DFT results

| compound | symmetry | system | method | remark | result |
|---|---|---|---|---|---|
| InGaZnO4 (amorphous) | - | Ga atom (bonded to 5 O; 3.68 Å from the defect) at an O vacancy (charge 0; the missing O was bonded to 1 Ga and 3 Zn; nearest metals Ga at 1.5 Å, Zn at 1.5 Å, Zn at 2.6 Å, Zn at 2.7 Å and Ga at 3.6 Å) | r2SCAN | such values missed their lab check; a learned potential made the glass | ⁷¹Ga C_Q 6.7 MHz; quadrupolar asymmetry 0.41 |
| two-atom system of uncharged C and Zr in free space | - | lowest-energy state found, zero impact parameter, as a function of c.m. collision energy | scalar-relativistic CCSD(T) | not checked against measurements | minimum interatomic separation R_min in a collision at 1 eV 1.336 Å; minimum interatomic separation R_min in a collision at 3 eV 1.290 Å; minimum interatomic separation R_min in a collision at 10 eV 1.182 Å; minimum interatomic separation R_min in a collision at 30 eV 1.028 Å; minimum interatomic separation R_min in a collision at 300 eV 0.605 Å; minimum interatomic separation R_min in a collision at 1000 eV 0.3972 Å |
| bare Ru(0001) | - | F atom (bonded to Mo, and to Ru of the surface; F-Mo 1.98 Å, F-surface Ru 2.15 Å; one of 3 alike) of intact adsorbed MoF6, coverage 0.99 per nm² | PBEsol ΔSCF on r2SCAN+rVV10 geometries | its lab check passed, but had no case like this; at best metastable, as a reacted form is lower | F 1s core-level binding energy relative to EF (calibrated against one experimental peak) 684.07 eV |
| dissociation step SiCl2OCH(CH3)2(a) → CH3CH(CH3)O(a) + SiCl2(a) on the Si-terminated C49-TiSi2(021) slab (bulk cell with a < c < b) | - | - | harmonic transition-state theory on r2SCAN+rVV10//rev-vdW-DF2 | the same calculation in rev-vdW-DF2 missed its lab check on barriers | log10 k_fwd (s⁻¹) at 200 °C 6.3; log10 k_fwd (s⁻¹) at 300 °C 7.6; log10 k_fwd (s⁻¹) at 400 °C 8.5; log₁₀(k_−1/s⁻¹), reverse step, per site with θ = 1 for each reacting adsorbate, T = 300 °C 3.0 |
| SiOC(CH3)(CHC(CH3)(O)) adsorbed on Si-terminated NiSi2(111) | - | - | rev-vdW-DF2 | this method missed its lab check | formation energy w.r.t. CH4(g) + H2O(g) + SiH4(g) + H2(g) 3.65 eV |
| amorphous mixed oxide of indium, gallium and zinc in the atomic proportions 5:1:6 | - | O atom (bonded to 1 In and 3 Zn; 3.49 Å from the defect) (the higher in shift of 2 such) at an O vacancy holding one H (charge -1; as H on metal; the missing O was bonded to 2 In and 2 Zn; nearest metals Zn at 1.8 Å, In at 2.0 Å, Zn at 2.3 Å, In at 2.7 Å and In at 3.7 Å) | r2SCAN | not checked against measurements; a learned potential made the glass; it may ionize in a larger cell; metals trap two of the electrons, and in HSE06 such forms are almost never as stable as charge +1; without the cell's charged background, about 0.2 eV higher per unit of positive charge; with the core hole its sign may differ | initial-state chemical shift of the O 1s binding energy from its mean in the defect-free film -0.05 eV; initial-state O 1s core-level binding energy shift relative to the same atom in the defect-free structure -0.11 eV |
| gas-phase dissociation GeMe3(O2CH)⁺ → GeMe2(O2CH)⁺ + CH3 | - | - | ωB97M-V//ωB97X-D3(BJ) | not checked against measurements | dissociation energy at 0 K 0.37 eV |
| Mo | Im-3m | free-standing 1.12 nm thick (110) film, 5 atomic layers, with 7.1 N atoms/nm² adsorbed in an ordered layer on the top face, 300 K, current along [001] | RPBE on rescaled r2SCAN geometries | not checked against measurements | width-normalized ballistic conductance 11.9 G₀/nm; area-specific ballistic conductance G_bal/A 0.819 ×10¹⁵ S/m²; ballistic conductance per unit area normalised by its bulk value 0.657; conductivity ratio σ/σ_bulk assuming equal, constant relaxation times 0.461; ballistic conductance relative to the clean film along the same crystal direction 0.600 |
| AlMe2Cl adsorbed on amorphous Al2O3 with 7.2 OH per nm² | - | coverage 0.90 per nm², intact | RPBE-D3//r2SCAN+rVV10 | not checked against measurements; one small patch, and a learned potential made the glass; counts from the monomer, though the vapour can be largely dimers; the surface is metastable, as it has a lower form; a bond of the surface opens | electronic adsorption energy ΔE_ads, exothermic negative -1.88 eV |
| wurtzite CoO(0001) with 5.7 bridging OH per nm² (a model of native cobalt oxide) | - | reaction HfCl4 → HfCl4* (between the inhibitors) at a full inhibitor layer of aniline (bound by aniline + OH* → C6H6N* + H2O; 3.6 per nm²), 1.40 nm² supercell | optB88-vdW//r2SCAN+rVV10 | not checked against measurements; a lower path may exist; the top may be a constrained point on the way into the layer; this method nearly closes the oxide's gap | ETS relative to the separated reactants -0.75 eV; activation energy from the adsorbed state 1.82 eV |
| Ta(CH3O)3(NH)* dissociation into Ta(CH3O)2(NH)* + CH3O* on the nitrogen-terminated (10-11) surface of ε-TaN | - | - | harmonic transition-state theory on r2SCAN+rVV10//rev-vdW-DF2 | the same calculation in rev-vdW-DF2 missed its lab check on barriers | log10 k_fwd (s⁻¹) at 200 °C 7.5; log10 k_fwd (s⁻¹) at 300 °C 8.6; log10 k_fwd (s⁻¹) at 400 °C 9.4; log₁₀(k_−1/s⁻¹), reverse step, per site with θ = 1 for each reacting adsorbate, T = 300 °C -0.3 |
| the reaction Mo((CH3)3CN)2(N(CH3)2)2* + H* → Mo((CH3)3CN)2(N(CH3)2)* + HN(CH3)2* on Si-terminated tetragonal MoSi2(112) | - | - | rev-vdW-DF2 | this method missed its lab check; the barrier may be far too high, as the path may not begin at the reactant's lowest pose | Ea relative to separately adsorbed reactants 1.59 eV |
| low-density a-SiO2 | - | one N2 molecule, energetically preferred site in one glass model, centered 3.19 Å from the nearest atom of the unperturbed network, closest approach N–O at 3.18 Å | r2SCAN on r2SCAN+rVV10 geometries | not checked against measurements; the glass is a bond-switching model | insertion energy (from the gas phase, negative when bound) -0.06 eV |
| gas-phase reaction TaF4(NH2) → TaF3(NH2) + F | - | - | a collision-limit estimate on PBE0-D3(BJ) | not checked against measurements | upper-limit estimate of log10(k∞ / s⁻¹) at T = 200 °C -46.6; upper-limit estimate of log10(k∞ / s⁻¹) at T = 300 °C -35.3; upper-limit estimate of log10(k∞ / s⁻¹) at T = 400 °C -27.4 |
| the gas-phase reaction Mg(SiH3)Cl → MgCl + SiH3 | - | - | r2SCAN-D4//PBE0-D3(BJ) | not checked against measurements | enthalpy of bond dissociation at 298 K 227.9 kJ/mol |
| β-Si3N4(0001) with 6.0 NH2/nm² and 6.0 NH/nm² | - | band of the twist of NH2 bonded to two Si (mixed with the Mo-N stretch of N bonded to Mo and Si; the higher in wavenumber of 2 such; one mode per cell) at the reacting site after the step N-MoF5* + N2H4 → N-MoF4(NHNH2)* + HF (earlier: MoF6 binds at N-H and loses F as HF; one surface proton had also moved), cell area 1.5 nm² | PBEsol | not checked against measurements; the product may have lower forms | out-of-plane IR intensity per cell 31 km/mol |
| reaction HI* → H* + I* on Al/Ni-terminated NiAl(110) precovered with 10.7 O per nm² | - | surface cell area 0.94 nm² | harmonic transition-state theory on r2SCAN+rVV10//rev-vdW-DF2 | the same calculation in rev-vdW-DF2 missed its lab check on clean surfaces' barriers; the surface itself rearranges; the saddle is mainly another motion than the bond's breaking | log₁₀(k_−1/s⁻¹), reverse step, per site with θ = 1 for each reacting adsorbate, T = 300 °C -2.8 |
| aqueous-phase [TaO(C6H4NO2)(OH)2(H2O)] | - | distorted octahedral, singlet, ligand bound by 1 carboxyl O and 1 ring N; ligand, in any protonation state: picolinate | ωB97M-V/SMD//B3LYP-D4 with no outer waters | - | E_HOMO -10.201 eV; LUMO eigenvalue (state may have diffuse character) -0.150 eV; ΔE_solv (continuum model) -181.4 kJ/mol; dipole moment μ 16.05 D |
| gas-phase dissociative ionization e⁻ + Ge(OMe) → Ge + OCH3⁺ (rearranged) + 2 e⁻ | - | - | ωB97M-V//ωB97X-D3(BJ) | not checked against measurements; an atom's spin-orbit lowering may be too small | thermochemical threshold at 0 K 10.79 eV |
| the reaction cyclo[CH(SiI3)CHCHCHCH]* → cyclo[CH(SiI2)CHCHCHCH]* + I* on Co/Si-terminated CoSi(100) | - | - | rev-vdW-DF2 | the barrier may be too low, as DFT didn't follow the whole path | Si–I distance in the transition state, breaking bond 2.94 Å; imaginary frequency of the transition state (magnitude, rigid slab) 20 cm^-1; net Bader charge of the adsorbate at the transition state -0.60 e; ZPE correction to the forward barrier -0.01 eV |
| gaseous In(iPr)3 | - | - | PBE0-D3(BJ) | - | molecular dipole moment 0.42 D; E_HOMO -6.06 eV; calculated H-L gap 4.99 eV; zero-point vibrational energy 727.5 kJ/mol; standard molar entropy at 298 K 549 J/(mol K); harmonic frequency of the strongest IR band 3000 cm^-1 |
| monoclinic gallia | - | Sn_Ga-V_Ga, lowest formation energy configuration for each q | r2SCAN | not checked against measurements | relaxation volume in charge state 0 2.4 Å3 |
| gas-phase reaction Al(CH3)3 + Si(OH)(OSiH3)3 → Al(OSi(OSiH3)3)(CH3)2 + CH4 | - | second reactant: a molecular model of a lone silanol; surface modeled: silica | ωB97X-D3(BJ) | - | reacting Al-C bond length in reactant 1 1.96 Å; Mayer bond order in reactant 1 of the Al–C bond involved in the reaction 1.05; Hirshfeld charge of Al in the first reactant 0.59 e; separation between the H and O atoms of the second reactant's reacting bond 0.96 Å; Mayer bond order of the reacting H-O bond in the second reactant 0.93 |
| gas-phase dissociative electron attachment e⁻ + LaH(OMe)2 → LaH(OMe) + OCH3⁻ | - | - | ωB97M-V//ωB97X-D3(BJ) | not checked against measurements | thermochemical threshold at 0 K 3.36 eV |
| isolated Ru adatom on Cu(100) covered with 0.25 ML of I | - | - | r2SCAN+rVV10 | the added element's arrangement is assumed | closest Cu separation at the diffusion saddle point (lowest-barrier hop) 2.43 Å; adatom height at the transition state of the easiest hop, relative to the clean surface's outermost atom -0.15 Å; Bader charge at the transition state of the lowest-barrier hop 0.23 e; magnitude of the adatom's Hirshfeld magnetic moment (spin only) at the easiest hop's transition state 2.36 μ_B |
| monolayer ZrSe2 on a polar monolayer of α-In2Se3-type Ga2Se3 | - | 1×1 on 1×1 cells, the polar layer strained to fit, as the polar layer's dipole switches from away from ZrSe2 to toward it | optB86b-vdW | not checked against measurements; rough, as the gap is nearly or fully closed | energy change ΔE 0.53 meV Å⁻²; change in valence band alignment (VBM of ZrSe2 referenced to the polar layer's VBM) -0.738 eV; variation of the average electric potential at the ZrSe2 atomic positions, measured from the corresponding polar-layer average 0.746 V |
| gas-phase electron-impact dissociative ionization PN + e⁻ → P⁺ + N + 2e⁻ | - | parent molecule: phosphorus mononitride | PBE0-D3(BJ)//ωB97X-D3(BJ) | not checked against measurements | thermochemical threshold at 0 K 16.42 eV |
| H-passivated Si(110) (one H per top Si atom) in which 9.6 H/nm² have been swapped for Cl | - | removal of one surface atom as SiCl4(g), 1.25 nm² surface cell | RPBE//r2SCAN+rVV10 | not checked against measurements; an upper bound | removal energy at the easiest site found, with any ligands taken from the surface 0.50 eV |
| bare TiN(100) vs. amorphous SiO2 (4.1 OH nm⁻²) | - | initial uptake of MoCl5 after the inhibitor pivalic acid (100 Pa; a full layer wherever it stays), p_precursor = 10 Pa | transition-state theory on r2SCAN+rVV10 (no better than guessing on published processes) | this method missed its lab check on sticking probabilities; first steps on ideal surfaces, not a film's selectivity; one patch of a glass that a learned potential made; the limits are for a further step that takes 1 s or no time; the slab has a lower form; this approach missed its lab check on selectivity; uptake on TiN(100) may be too low | lower bound of log10 of the TiN(100)-to-SiO2 uptake-rate ratio at 250 °C -19.5; upper limit of log10 of the uptake rate on TiN(100) over that on SiO2 at 250 °C 14.2 |
| Cl atom transfer from adsorbed MoOCl2 to the Si-terminated Mo5Si3(110) surface, leaving MoOCl* | - | - | harmonic transition-state theory on RPBE//rev-vdW-DF2 | the barrier may be too low, as DFT didn't follow the whole path; the saddle is mainly another motion than the bond's breaking | log10 k_fwd (s⁻¹) at 200 °C 8.8; log10 k_fwd (s⁻¹) at 300 °C 9.7; log10 k_fwd (s⁻¹) at 400 °C 10.3; log₁₀(k_−1/s⁻¹), reverse step, per site with θ = 1 for each reacting adsorbate, T = 300 °C 7.7 |
| Mo2N(001) slab (β phase, Mo/N termination) with NH2N adsorbed | - | - | rev-vdW-DF2 | - | closest N(ads)–Mo(surf) contact 2.12 Å; intra-adsorbate N–N bond length 1.46 Å; intramolecular N–H bond length of the adsorbed species 1.02 Å |
| gas-phase reaction Ge(OiPr)4 → Ge(OiPr)3 + OiPr | - | - | r2SCAN-D4//PBE0-D3(BJ) | not checked against measurements | enthalpy of bond dissociation at 298 K 362.0 kJ/mol |